First-principles data

r²SCAN on r²SCAN+rVV10 geometries gives a surface Zn atom (bonded to 3 O, and to C of the adsorbate; 0.2 Å above the adsorbate-free surface's top heavy atom) beside the adsorbed product of the step ZnEt2 → ZnEt* + Et* on clean (10-10) surface of wurtzite ZnO (adsorbed at a surface density of 0.75 × 10¹⁴ per cm²) (remark: the product may have lower forms) a Bader charge of Zn (ground state) of 1.07 e and a Bader charge of Zn (with the core hole, counting its charge) of 1.64 e.
harmonic transition-state theory on optB88-vdW//rev-vdW-DF2 predicts that the reaction AlH(CH3)2* → AlH(CH3)* + CH3* on Al/Ni-terminated NiAl(110) precovered with 3.0 Me-amd per nm² (1.64 nm² cell, Me-amd: N,N'-dimethylacetamidinate) (remark: the same calculation in rev-vdW-DF2 missed its lab check on clean surfaces' barriers; the barrier may be too high, as the path starts above the reactants' lowest state; the layer rearranges into a higher form than its reference, and a lower one may exist) has a log10 of the forward rate constant in s⁻¹ (200 °C) of 4.9, a log10 of the forward rate constant in s⁻¹ (300 °C) of 6.1, a log10 of the forward rate constant in s⁻¹ (400 °C) of 7.0, a log10 of the backward rate constant in s⁻¹ (300 °C, per site at unit coverages) of 4.5 and a log10 of the reaction probability per collision from the gas (300 °C, if the layer doesn't block it) of -5.3.
G0W0@ωB97X-D3(BJ)//ωB97X-D3(BJ) predicts that gaseous NbCl4(OiPr) (name: tetrachloro(isopropoxo)niobium) (remark: not checked against measurements) has a binding energy of occupied level 13 (counted from the highest, with levels of like energy grouped) of 15.8 eV, a binding energy of occupied level 14 (counted from the highest, with levels of like energy grouped) of 16.4 eV, a binding energy of occupied level 15 (counted from the highest, with levels of like energy grouped) of 17.5 eV, a binding energy of occupied level 16 (counted from the highest, with levels of like energy grouped) of 20.2 eV, a binding energy of occupied level 17 (counted from the highest, with levels of like energy grouped) of 23.2 eV and a binding energy of occupied level 18 (counted from the highest, with levels of like energy grouped) of 24.3 eV.
r2SCAN predicts that PdSi (Pnma) (MnP structure with b < a < c, under uniaxial tensile stress in the [100] direction) has a stiffness of the softest long-wavelength acoustic wave (at 10% tensile strain) of 18.9 GPa and a stiffness of the softest long-wavelength acoustic wave (at 12.5% tensile strain) of 18.7 GPa.
RPBE on r²SCAN+rVV10 geometries gives an MFM capacitor at V = 0 (film: Pca21 Hf0.5Zr0.5O2 (111), both electrodes: Ru (0001)) (6 cation planes thick, ordered alloy, hcp Ru strained to fit the film, abrupt single-domain model, polarization counted from cubic fluorite, with Sn in place of all the outermost cations at its top interface, at the top electrode) (remark: the same calculation in r2SCAN+rVV10 missed its lab check; includes any change in the interface's bonding) a change in the electron barrier on polarization switching (pointing away from the electrode minus toward it) of 0.30 eV.
r²SCAN+rVV10 predicts that a freestanding Hf0.5Zr0.5O2 membrane with (110) faces and 8 cation layers, derived from the polar oIII polymorph (Pca2_1) (c is the polar axis, cation planes alternate between Hf and Zr, top and bottom surfaces each carry 1 excess O as peroxide per cell (37 Å²)) (remark: not checked against measurements) has an effective coordination number in cation layer 1 (counted from the surface, mean of both faces) of 5.9, an effective coordination number in cation layer 2 (counted from the surface, mean of both faces) of 6.3, an effective coordination number in cation layer 3 (counted from the surface, mean of both faces) of 6.8 and an effective coordination number in cation layer 4 (counted from the surface, mean of both faces) of 6.8.
PBEsol gives the band of the antisymmetric Si-C stretch of CH3 bonded to Si (mixed with the rock of CH3 bonded to Si; 2 modes per cell) at the reacting site after the step Si-H* + SiMe3(NMe2) → Si-SiMe3* + HNMe2 on H–Si(100)(2×1) with one Si–H bond per dimer atom (cell area 1.2 nm²) (remark: not checked against measurements; the product may have lower forms) an infrared intensity (per cell, field normal to the surface) of 0.1 km/mol.
r²SCAN ΔSCF on r²SCAN+rVV10 geometries predicts that a surface O atom (bonded to Ga, and to Mo of the adsorbate; 0.6 Å below the adsorbate-free surface's top heavy atom) beside the adsorbed product of the step O-MoF5* + H2O → O-MoF4(OH)* + HF (earlier: MoF6 binds at O-H and loses F as HF) on a-InGaZnO4 (6.9 OH/nm²) (adsorbed at a surface density of 0.86 × 10¹⁴ per cm²) (remark: its lab check passed, but had no case like this; one small patch, and a learned potential made the glass; the surface is metastable, as it has a lower form; the product may have lower forms; less sure, as electrons probably drifted into a level that the hole pulls down) has a core-level O 1s binding energy (from the vacuum level of the adsorbate-free surface, calibrated to one measured line) of 536.48 eV, a core-level O 1s binding-energy shift (relative to the substrate's own line) of 1.94 eV and a final-state (screening) part of the O 1s shift (relative to the substrate's own line) of 0.02 eV.
optB86b-vdW on r²SCAN geometries predicts that the point defect Sb(Si) in NiSi (Pnma) (chemical potentials bounded by the elemental phases or spontaneous vacancy formation, competing compounds not considered) (remark: not checked against measurements) has a solution energy (Ni-rich, Sb from bulk Sb) of 0.60 eV and a solution energy (Si-rich, Sb from bulk Sb) of 1.59 eV.
r²SCAN+rVV10 predicts that a gain peak (mostly the antisymmetric N-H stretch of NH2 bonded to Si) in the infrared difference spectrum (after less before, reacting groups only, field normal to the surface, 20 cm-1 line width) of the step N-H* + HfCl4 → N-HfCl3* + HCl on NH2-functionalized (101) face of α-cristobalite SiO2 (4.9 groups/nm²) (cell area 1.6 nm²) (remark: not checked against measurements; one of several forms of this termination; the product may have lower forms) has an infrared intensity gained (per cell, as that of one line of the same height) of 3.1 km/mol.
RPBE on rescaled r²SCAN geometries predicts that an added helium atom in amorphous W2N (one amorphous cell, bottleneck saddle of the minimum-barrier percolation path, W 1.85 Å, W 2.04 Å, N 2.27 Å nearby, zero-point energy excluded) (remark: not checked against measurements; for H in metallic glasses such barriers are mostly above the measured ones; a learned potential made the glass) has an activation energy of permeation (per atom, from He gas) of 4.14 eV and an activation energy of diffusion of 2.74 eV.
r2SCAN predicts that In migration by the interstitial mechanism in IrO2 (P42/mnm) (remark: not checked against measurements; a structure wasn't relaxed in its final electronic state; too small to resolve in some methods) has a migration barrier (along [001]) of 0.08 eV and a migration barrier (in all three dimensions) of 1.41 eV.